Simulation summary

compound & space group & method & remark & computed band gap [eV] \\
\hline
C₁₃H₂₃BrO & P2₁ & HSE06 & - & 5.5 \\
Sc₄AuZnC₂ & P-6m2 & r²SCAN & - & 0.0 \\
Sr3CrSbO7 & I4mm & GW (G0W0@r2SCAN) & - & 1.5 \\
PdPtCuAg & R3m & r²SCAN & - & 0.0 \\
AlSiAs₃ & Pnma & HSE06 & - & 0.5 \\
Rb₂PoBr₂Cl₄ & I4/m & r2SCAN+rVV10 & - & 3.2 \\
In₂GaNpCl₆ & R3 & HSE06 & - & 3.2 \\
CrIrTe & Cmcm & HSE06 & - & 0.0 \\
Na₃NpZr₂N₆ & C2/m & HSE06 & - & 2.0 \\
TlMnNpSe₃ & P2₁/m & r2SCAN+rVV10 & - & 0.8 \\
ErPS & Pnma & r²SCAN & 4f levels left out & 0.3 \\
C₁₀H₁₁NO₂ & P2₁ & HSE06 & - & 4.5 \\